Calculated properties

reaction IrCp(CO)2(g) + 5/12 O2(g) → Ir(s) + 5/6 CpH(g) + 17/6 CO(g) by optB88-vdW//rev-vdW-DF2 (remark: this method missed its lab check, putting depositions too far uphill) => electronic contribution to the reaction energy 0.32 eV, reaction free energy at 200 °C with each gas at 1 bar -1.44 eV, reaction free energy at 300 °C with each gas at 1 bar -1.77 eV, reaction free energy at 400 °C with each gas at 1 bar -2.09 eV
reaction Nb(CH3)3Cl2(g) + 3 SiH4(g) → NbSi2(s) + SiCl2(g) + 9/2 H2(g) + 3 CH4(g) by optB88-vdW//rev-vdW-DF2 (remark: this method missed its lab check, putting depositions too far uphill) => electronic contribution to the reaction energy -2.88 eV, reaction free energy at 200 °C with each gas at 1 bar -5.07 eV, reaction free energy at 300 °C with each gas at 1 bar -5.53 eV, reaction free energy at 400 °C with each gas at 1 bar -5.99 eV
reaction Ru(dmpd)2(g) + 3 CH3CH2OH(g) → Ru(s) + 3 CH3CHO(g) + 7 C2H4(g), dmpd: 2,4-dimethylpentadienyl by rev-vdW-DF2 (remark: this method missed its lab check, putting depositions too far uphill) => electronic contribution to the reaction energy 5.09 eV, reaction free energy at 200 °C with each gas at 1 bar -0.54 eV, reaction free energy at 300 °C with each gas at 1 bar -1.57 eV, reaction free energy at 400 °C with each gas at 1 bar -2.59 eV
reaction 2 Ru(Me-amd)2(CO)2(g) + 3 SiH4(g) → Ru2Si3(s) + 6 C2H4(g) + 4 HCN(g) + 4 CO(g) + 4 H2(g) + 4 NH3(g), Me-amd: N,N'-dimethylacetamidinate by r²SCAN+rVV10//rev-vdW-DF2 (remark: this method missed its lab check, putting depositions too far uphill) => electronic contribution to the reaction energy 8.80 eV, reaction free energy at 200 °C with each gas at 1 bar -3.72 eV, reaction free energy at 300 °C with each gas at 1 bar -6.12 eV, reaction free energy at 400 °C with each gas at 1 bar -8.51 eV
reaction 3 Mo(C6H6)2(g) + 6 SiH2Cl2(g) → Mo3Si(s) + 6 C6H6(g) + SiCl4(g) + 4 SiCl2(g) + 6 H2(g) by RPBE//rev-vdW-DF2 (remark: this method missed its lab check, putting depositions too far uphill) => electronic contribution to the reaction energy -1.34 eV, reaction free energy at 200 °C with each gas at 1 bar -6.97 eV, reaction free energy at 300 °C with each gas at 1 bar -8.06 eV, reaction free energy at 400 °C with each gas at 1 bar -9.15 eV
reaction 1/2 TiSi2(s) + SiH2Cl2(g) → 2 Si(s) + 1/2 TiCl4(g) + H2(g) by optB88-vdW//rev-vdW-DF2 (remark: this method missed its lab check, putting depositions too far uphill) => electronic contribution to the reaction energy -0.43 eV, reaction free energy at 200 °C with each gas at 1 bar -0.65 eV, reaction free energy at 300 °C with each gas at 1 bar -0.69 eV, reaction free energy at 400 °C with each gas at 1 bar -0.73 eV
reaction Ti(N(CH3)2)4(g) + 2 SiH4(g) → TiSi2(s) + 4 CH3NCH2(g) + 6 H2(g) by rev-vdW-DF2 (remark: this method missed its lab check, putting depositions too far uphill) => electronic contribution to the reaction energy 4.54 eV, reaction free energy at 200 °C with each gas at 1 bar -0.55 eV, reaction free energy at 300 °C with each gas at 1 bar -1.44 eV, reaction free energy at 400 °C with each gas at 1 bar -2.35 eV
reaction 1/2 [RhCl(PF3)2]2(g) + 1/6 B2H6(g) → Rh(s) + 1/3 BCl3(g) + 2 PF3(g) + 1/2 H2(g) by rev-vdW-DF2 (remark: this method missed its lab check, putting depositions too far uphill) => electronic contribution to the reaction energy 0.59 eV, reaction free energy at 200 °C with each gas at 1 bar -1.20 eV, reaction free energy at 300 °C with each gas at 1 bar -1.52 eV, reaction free energy at 400 °C with each gas at 1 bar -1.85 eV
reaction Ni(EtCp)2(g) + 3 Al(N(CH3)2)3(g) → NiAl3(s) + 2 cyclo[C(CHCH3)CHCHCHCH](g) + 9 CH3NCH2(g) + 11/2 H2(g) by RPBE//rev-vdW-DF2 (remark: this method missed its lab check, putting depositions too far uphill) => electronic contribution to the reaction energy 9.97 eV, reaction free energy at 200 °C with each gas at 1 bar -0.83 eV, reaction free energy at 300 °C with each gas at 1 bar -2.69 eV, reaction free energy at 400 °C with each gas at 1 bar -4.56 eV
reaction TaI5(g) + 2 SiCl4(g) + 13/2 H2(g) → TaSi2(s) + 8 HCl(g) + 5 HI(g) by r²SCAN+rVV10//rev-vdW-DF2 (remark: this method missed its lab check, putting depositions too far uphill) => electronic contribution to the reaction energy 8.40 eV, reaction free energy at 200 °C with each gas at 1 bar 5.56 eV, reaction free energy at 300 °C with each gas at 1 bar 5.00 eV, reaction free energy at 400 °C with each gas at 1 bar 4.44 eV
reaction 53/16 Mo3Si(s) + SiH3N(CH3)2(g) → 19/16 Mo5Si3(s) + 1/4 Si3N4(s) + 2 Mo2C(s) + 9/2 H2(g) by optB88-vdW//rev-vdW-DF2 (remark: not checked against measurements) => electronic contribution to the reaction energy -1.66 eV, reaction free energy at 200 °C with each gas at 1 bar -4.09 eV, reaction free energy at 300 °C with each gas at 1 bar -4.44 eV, reaction free energy at 400 °C with each gas at 1 bar -4.81 eV
reaction MoH2Cp2(g) → Mo(s) + 5 C2H2(g) + H2(g) by RPBE//rev-vdW-DF2 (remark: this method missed its lab check, putting depositions too far uphill) => electronic contribution to the reaction energy 9.56 eV, reaction free energy at 200 °C with each gas at 1 bar 5.12 eV, reaction free energy at 300 °C with each gas at 1 bar 4.29 eV, reaction free energy at 400 °C with each gas at 1 bar 3.46 eV
the reaction AlCl3(g) → 1/2 [AlCl3]2(g) by rev-vdW-DF2 (remark: this method missed its lab check, putting depositions too far uphill) => electronic contribution to the reaction energy -0.63 eV, reaction free energy at 200 °C with each gas at 1 bar -0.22 eV, reaction free energy at 300 °C with each gas at 1 bar -0.14 eV, reaction free energy at 400 °C with each gas at 1 bar -0.06 eV
reaction Ta(CH3)3Cl2(g) + H2(g) → Ta(s) + 3 CH3(g) + 2 HCl(g) by RPBE//rev-vdW-DF2 (remark: this method missed its lab check, putting depositions too far uphill) => electronic contribution to the reaction energy 6.05 eV, reaction free energy at 200 °C with each gas at 1 bar 3.77 eV, reaction free energy at 300 °C with each gas at 1 bar 3.35 eV, reaction free energy at 400 °C with each gas at 1 bar 2.93 eV
reaction Ti(CH3)2Cp2(g) + 7/2 [Al(N(CH3)2)3]2(g) → Al3Ti(s) + 2 Al(N(CH3)2)2(CH3)(g) + 2 AlCp(g) + 17 CH3NCH2(g) + 17/2 H2(g) by optB88-vdW//rev-vdW-DF2 (remark: this method missed its lab check, putting depositions too far uphill) => electronic contribution to the reaction energy 34.07 eV, reaction free energy at 200 °C with each gas at 1 bar 11.50 eV, reaction free energy at 300 °C with each gas at 1 bar 7.50 eV, reaction free energy at 400 °C with each gas at 1 bar 3.49 eV
reaction Ru(Me-amd)2(CO)2(g) + 3 [AlH(CH3)2]2(g) → RuAl6(s) + 2 CH3CHNCH3(g) + CH2NH(g) + HCN(g) + 2 CO(g) + 3 H2(g) + 12 CH3(g), Me-amd: N,N'-dimethylacetamidinate by optB88-vdW//rev-vdW-DF2 (remark: this method missed its lab check, putting depositions too far uphill) => electronic contribution to the reaction energy 26.50 eV, reaction free energy at 200 °C with each gas at 1 bar 13.60 eV, reaction free energy at 300 °C with each gas at 1 bar 11.27 eV, reaction free energy at 400 °C with each gas at 1 bar 8.95 eV
the reaction 2 TiSi(s) + SiH2I2(g) → 3/2 TiSi2(s) + 1/2 TiI4(g) + H2(g) by r²SCAN+rVV10//rev-vdW-DF2 (remark: this method missed its lab check, putting depositions too far uphill) => electronic contribution to the reaction energy -0.37 eV, reaction free energy at 200 °C with each gas at 1 bar -0.62 eV, reaction free energy at 300 °C with each gas at 1 bar -0.66 eV, reaction free energy at 400 °C with each gas at 1 bar -0.71 eV
reaction WOF4(g) + 5 SiH2I2(g) → WSi2(s) + 2 SiF2(g) + SiO(g) + 10 HI(g) by rev-vdW-DF2 (remark: this method missed its lab check, putting depositions too far uphill) => electronic contribution to the reaction energy 6.52 eV, reaction free energy at 200 °C with each gas at 1 bar 1.65 eV, reaction free energy at 300 °C with each gas at 1 bar 0.75 eV, reaction free energy at 400 °C with each gas at 1 bar -0.15 eV
process that consumes MoI4(g) and 3 SiH3N(CH3)2(g) to deposit MoSi2(s) and evolve SiI4(g), 3 CH3NCH2(g) and 6 H2(g) by optB88-vdW//rev-vdW-DF2 (remark: this method missed its lab check, putting depositions too far uphill) => electronic contribution to the reaction energy 1.57 eV, reaction free energy at 200 °C with each gas at 1 bar -2.34 eV, reaction free energy at 300 °C with each gas at 1 bar -3.01 eV, reaction free energy at 400 °C with each gas at 1 bar -3.69 eV
reaction RhCp(CO)2(g) + 17/14 Al(CH3)3(g) + 1/2 H2(g) → RhAl(s) + 3/14 Al(CH3)2Cp(g) + CpH(g) + 2 CO(g) + 15/7 CH4(g) by rev-vdW-DF2 (remark: this method missed its lab check, putting depositions too far uphill) => electronic contribution to the reaction energy -1.72 eV, reaction free energy at 200 °C with each gas at 1 bar -3.06 eV, reaction free energy at 300 °C with each gas at 1 bar -3.33 eV, reaction free energy at 400 °C with each gas at 1 bar -3.60 eV
reaction Ir(EtCp)(cod)(g) → Ir(s) + 39/4 C(s) + 21/4 CH4(g), cod: 1,5-cyclooctadiene by optB88-vdW//rev-vdW-DF2 (remark: this method missed its lab check, putting depositions too far uphill) => electronic contribution to the reaction energy -5.98 eV, reaction free energy at 200 °C with each gas at 1 bar -9.04 eV, reaction free energy at 300 °C with each gas at 1 bar -9.61 eV, reaction free energy at 400 °C with each gas at 1 bar -10.15 eV
reaction Co(CH2CHCH2)(CO)3(g) + 1/2 H2(g) → Co(s) + 3/2 C2H4(g) + 3 CO(g) by r²SCAN+rVV10//rev-vdW-DF2 (remark: this method missed its lab check, putting depositions too far uphill) => electronic contribution to the reaction energy 2.71 eV, reaction free energy at 200 °C with each gas at 1 bar 0.44 eV, reaction free energy at 300 °C with each gas at 1 bar -0.01 eV, reaction free energy at 400 °C with each gas at 1 bar -0.44 eV
reaction 23 Mo(s) + Mo(N(CH3)2)4(g) → 8 Mo2C(s) + 4 Mo2N(s) + 12 H2(g) by optB88-vdW//rev-vdW-DF2 (remark: this method missed its lab check, putting depositions too far uphill) => electronic contribution to the reaction energy -6.14 eV, reaction free energy at 200 °C with each gas at 1 bar -14.99 eV, reaction free energy at 300 °C with each gas at 1 bar -16.25 eV, reaction free energy at 400 °C with each gas at 1 bar -17.55 eV
reaction 1/2 IrSi(s) + Ir(EtCp)(cod)(g) → 1/2 Ir3Si(s) + 39/4 C(s) + 21/4 CH4(g), cod: 1,5-cyclooctadiene by r²SCAN+rVV10//rev-vdW-DF2 (remark: this method missed its lab check, putting depositions too far uphill) => electronic contribution to the reaction energy -6.04 eV, reaction free energy at 200 °C with each gas at 1 bar -9.09 eV, reaction free energy at 300 °C with each gas at 1 bar -9.65 eV, reaction free energy at 400 °C with each gas at 1 bar -10.20 eV
the reaction 2 Ni(tmeda)Cl2(g) + 10 Al(CH3)2Cl(g) → Ni2Al3(s) + 7 Al(CH3)Cl2(g) + 2 tmeda(g) + 13 CH3(g), tmeda: tetramethylethylenediamine by r²SCAN+rVV10//rev-vdW-DF2 (remark: this method missed its lab check, putting depositions too far uphill) => electronic contribution to the reaction energy 17.09 eV, reaction free energy at 200 °C with each gas at 1 bar 9.27 eV, reaction free energy at 300 °C with each gas at 1 bar 7.93 eV, reaction free energy at 400 °C with each gas at 1 bar 6.59 eV
the reaction 3 Ir(CH2CHCH2)3(g) + 5/2 Si2H6(g) → Ir3Si5(s) + 9 CH3CHCH2(g) + 3 H2(g) by r²SCAN+rVV10//rev-vdW-DF2 (remark: this method missed its lab check, putting depositions too far uphill) => electronic contribution to the reaction energy -13.43 eV, reaction free energy at 200 °C with each gas at 1 bar -17.88 eV, reaction free energy at 300 °C with each gas at 1 bar -18.87 eV, reaction free energy at 400 °C with each gas at 1 bar -19.85 eV
reaction 5/2 Mo(s) + CO(g) → Mo2C(s) + 1/2 MoO2(s) by rev-vdW-DF2 (remark: not checked against measurements) => electronic contribution to the reaction energy -2.99 eV, reaction free energy at 200 °C with each gas at 1 bar -2.08 eV, reaction free energy at 300 °C with each gas at 1 bar -1.90 eV, reaction free energy at 400 °C with each gas at 1 bar -1.72 eV
reaction RhH(CO)4(g) → Rh(s) + 7/4 C(s) + 2 CO2(g) + 1/4 CH4(g) by r²SCAN+rVV10//rev-vdW-DF2 (remark: this method missed its lab check, putting depositions too far uphill) => electronic contribution to the reaction energy -3.15 eV, reaction free energy at 200 °C with each gas at 1 bar -3.34 eV, reaction free energy at 300 °C with each gas at 1 bar -3.40 eV, reaction free energy at 400 °C with each gas at 1 bar -3.46 eV
reaction Co(acac)2(g) + 2 SiH2Cl2(g) → CoSi2(s) + 3 C2H2(g) + 4 CO(g) + 4 H2(g) + 4 HCl(g), acac: acetylacetonate by optB88-vdW//rev-vdW-DF2 (remark: this method missed its lab check, putting depositions too far uphill) => electronic contribution to the reaction energy 14.68 eV, reaction free energy at 200 °C with each gas at 1 bar 5.08 eV, reaction free energy at 300 °C with each gas at 1 bar 3.39 eV, reaction free energy at 400 °C with each gas at 1 bar 1.68 eV
reaction 2 NiAl(s) + Al(C2H5)3(g) → Ni2Al3(s) + 9/4 C(s) + 15/4 CH4(g) by optB88-vdW//rev-vdW-DF2 (remark: this method missed its lab check, putting depositions too far uphill) => electronic contribution to the reaction energy -2.64 eV, reaction free energy at 200 °C with each gas at 1 bar -4.08 eV, reaction free energy at 300 °C with each gas at 1 bar -4.34 eV, reaction free energy at 400 °C with each gas at 1 bar -4.60 eV
reaction Ir(CH2CHCH2)3(g) + AlI3(g) + 3/2 H2(g) → IrAl(s) + 3 CH3CHCH2(g) + 3/2 I2(g) by rev-vdW-DF2 (remark: this method missed its lab check, putting depositions too far uphill) => electronic contribution to the reaction energy -1.37 eV, reaction free energy at 200 °C with each gas at 1 bar -2.24 eV, reaction free energy at 300 °C with each gas at 1 bar -2.46 eV, reaction free energy at 400 °C with each gas at 1 bar -2.67 eV
reaction Si2Cl6(g) → 1/2 Si(s) + 3/2 SiCl4(g) by RPBE//rev-vdW-DF2 (remark: not checked against measurements) => electronic contribution to the reaction energy -0.11 eV, reaction free energy at 200 °C with each gas at 1 bar -0.38 eV, reaction free energy at 300 °C with each gas at 1 bar -0.42 eV, reaction free energy at 400 °C with each gas at 1 bar -0.47 eV